First-principles data

Q: What does r2SCAN+rVV10//rev-vdW-DF2 give for the reaction Mo(CH$_{2}$CHCH$_{2}$)$_{4}$* + H* → Mo(CH$_{2}$CHCH$_{2}$)$_{3}$* + CH$_{3}$CHCH$_{2}$* on Mo(110) precovered with 11.4 H per nm² (supercell area of 1.75 nm²) (remark: the same calculation in rev-vdW-DF2 missed its lab check on clean surfaces' barriers; the barrier may be too high, as the path starts above the reactants' lowest state; an earlier saddle may be higher; the clean surface's cell may differ in width; the clean surface's value is doubtful)?
A: The TS energy shift, covered minus clean surface, gas-referenced is 1.73 eV.

Task: estimate the HSE result for Sr on Ge's site in alpha-quartz GeO2 [P3121] (remark: this charge state isn't settled).
Answer: distance between Sr and its nearest neighbor O in the +3 charge state 2.35 Å, displacement of Sr from the lattice site in charge state +3 1.17 Å, distance between Sr and its nearest neighbor O in the 0 charge state 2.42 Å, displacement of Sr from the lattice site in charge state 0 1.42 Å, distance between Sr and its nearest neighbor O in the -1 charge state 2.42 Å and displacement of Sr from the lattice site in charge state -1 1.22 Å

Task: estimate the r2SCAN+rVV10 result for GaN(10-10), with one NH2 on each top Ga and one H on each top N, after adsorbing 8.1 HF per nm² (0.99 nm² cell) (remark: from a provisional projection).
Answer: ICOHP(F-Ga), mean for added F bonded to 1 Ga -5.75 eV and average F–Ga ICOBI of added F atoms coordinated to 1 Ga 0.51

Task: estimate the GGA-PBEsol result for ZrC [Fm-3m] (in tension along [110], other stresses relaxed) (remark: past the first instability in r2SCAN).
Answer: σ$_{true}$ at 15% tensile strain 42.6 GPa, σ$_{true}$ at 17.5% tensile strain 46.5 GPa, σ$_{true}$ at 20% tensile strain 49.5 GPa, σ$_{true}$ at 22.5% tensile strain 51.8 GPa, σ$_{true}$ at 25% tensile strain 53.3 GPa and σ$_{true}$ at 27.5% tensile strain 54.2 GPa

Q: What does r2SCAN on r2SCAN+rVV10 geometries give for a C atom (in C9H24HfN3; bonded to 3 H and N; one of 3 alike) of the adsorbed product of the step O-H* + Hf(NEtMe)4 → O-Hf(NEtMe)3* + HNEtMe on chlorinated α-Al$_{2}$O$_{3}$(0001) surface holding 5.1 bridging OH and 5.1 terminal Cl per nm² (adsorbed at a surface density of 0.73 × 10¹⁴ per cm²) (remark: the product may have lower forms)?
A: The C Bader charge (ground state) is 0.29 e, the Bader atomic charge q(C) in the core-hole final state, hole charge counted is -0.83 e, the increase in the adsorbate's Bader electron population with the core hole (an overestimate of the charge transfer) is 0.17 and the initial-state ΔBE(C 1s) range across like atoms (max − min) is 0.27 eV.

Q: What does HSE06 on r2SCAN geometries give for a Ga atom (bonded to 4 O and 1 H; to 4 O without the defect; 1.83 Å from the defect) at an O vacancy holding one H (charge -1; as H on metal; the missing O was bonded to 2 Ga and 1 Zn; nearest metals Ga at 1.4 Å, Zn at 1.9 Å, Ga at 2.3 Å, Ga at 3.0 Å and Zn at 3.4 Å) in amorphous InGaZnO$_{4}$ (a-InGaZnO$_{4}$) (remark: such values missed their lab check; a learned potential made the glass; it may ionize in a larger cell; metals trap two of the electrons, and in HSE06 such forms are almost never as stable as charge +1; the sign means little, as η is near 1)?
A: The ⁷¹Ga C_Q is 12.7 MHz.

Q: What does r2SCAN+rVV10//rev-vdW-DF2 give for the elementary step *CH$_{3}$OH → *CH$_{3}$O + *H on Rh(111) in the presence of 1.9 adsorbed MeCp per nm² (supercell area of 1.57 nm²) (remark: the same calculation in rev-vdW-DF2 missed its lab check on clean surfaces' barriers; the slab's lower magnetic state isn't used)?
A: The activation barrier relative to the adsorbed reactant is 0.57 eV and the E$_{a}$ of the reverse step, with the products adsorbed apart as the reference is 0.88 eV.

Q: What does HSE06-D3(BJ)//r2SCAN+rVV10 give for the reaction Sn(HCOO)4* → Sn vacancy + Sn(HCOO)4(g) at a top Sn atom (originally bonded to 5 O and 1 F) on fluorinated rutile SnO$_{2}$ (110) facet with 9.3 × 10¹⁴ F atoms/cm² (1.29 nm² supercell) (remark: not checked against measurements; a state may be metastable; sensitive to the slab's thickness)?
A: The ΔE$_{des}$ of the etch product is 2.80 eV.

Q: What does RPBE on rescaled rev-vdW-DF2 geometries give for subsurface interstitial P under the Si-terminated NbSi2(10-12) surface (1.0 P atoms/nm², most stable site up to 2.15 Å deep) (remark: the same calculation in rev-vdW-DF2 missed its lab check on pure metals; a host atom moved far off its site; metastable, as a structure with a displaced host atom lies over 1 eV lower)?
A: The E$_{abs}$ = E(host + P) − E(host) − [E(PH$_{3}$, gas) − 3/2 E(H$_{2}$, gas)] is 2.55 eV and the relative energy vs. surface P is 3.65 eV.

Q: What does RPBE give for BP [F$\bar{4}$3m] (sheared along [$\bar{1}$$\bar{1}$2] on (111), cell otherwise free to relax) (remark: not checked against measurements)?
A: The shear strain (engineering) at peak stress is 25.6 %.

Q: What does r2SCAN+rVV10 give for a gain peak (mostly the O-H stretch of hydrogen-bonded OH bonded to Si) in the infrared difference spectrum (after less before, reacting groups only, field normal to the surface, 20 cm-1 line width) of the step O-H* + Hf(NMe2)4 → O-Hf(NMe2)3* + HNMe2 on (0001) face of beta-Si$_{3}$N$_{4}$ carrying 6.0 OH sites and 6.0 NH sites per nm² (1.5 nm² surface cell) (remark: not checked against measurements; the product may have lower forms)?
A: The IR intensity gain per cell, expressed as a single line of equal peak height is 4.6 km/mol.

Q: What does rev-vdW-DF2 give for the band of the antisymmetric C-H stretch of CH3 bonded to C (3 modes per cell) at the reacting site after the step AlMe2(OiPr) → AlMe(OiPr)* + Me* on bare Ru(0001) (1.0 nm² cell) (remark: the product may have lower forms)?
A: The mean bond length ⟨r⟩ of the stretching bonds is 1.102 Å.

Q: What does binary-encounter-Bethe (BEB) theory on G0W0 levels//ωB97X-D3(BJ) give for gaseous SiCl2(PMe3) (name: dichloro(trimethylphosphine)silicon) (remark: not checked against measurements)?
A: The electron energy E$_{max}$ at peak ionization cross section is 64 eV.

Q: What does r2SCAN molecular dynamics give for the W knock-on in WS$_{2}$ (2H, bonded to 6 S, 150-atom periodic cell, 0 K, lattice optimised with r2SCAN+rVV10, four-index PKA direction [-1 0.5 0.5 0.29], 24° from the closest bond, path 1.0 Å from the S atom lying 2.2 Å ahead) (remark: not checked against measurements)?
A: The E$_{d}$ (any lasting lattice damage) is 19.7 eV and the displacement threshold energy E$_{d}$ for creating a Frenkel pair of any atom is 19.7 eV.

Task: estimate the r²SCAN result for the O–H complex (O$_{N}$–H$_{i}$) in BN [F$\bar{4}$3m] (charge 0, C3v symmetry, local vibrational mode: the highest of 2, mainly a stretch of B-H).
Answer: harmonic frequency shift on replacing the defect's hydrogen with deuterium -834.2 cm⁻¹, harmonic isotopic frequency ratio ω_H/ω$_{D}$ (D substituted for the H atom of the defect) 1.372 and harmonic frequency shift Δω for ¹⁰B relative to ¹¹B at a boron site 1.12 Å away from the defect's hydrogen 8.2 cm⁻¹

Task: estimate the r2SCAN+rVV10 result for Ba,Ta-codoped polar orthorhombic ZrO$_{2}$ (Pca2₁) with 6.25% Ba and 12.5% Ta on the cation sites (zero stress, one Zr$_{26}$Ta$_{4}$Ba$_{2}$O$_{64}$ SQS supercell, coherent switching, oxygen moving across the cation planes, Pbcm pathway).
Answer: transition-state cell volume normalised by the number of cation sites 34.11 Å³ and computed energy gap (at the transition state) 3.69 eV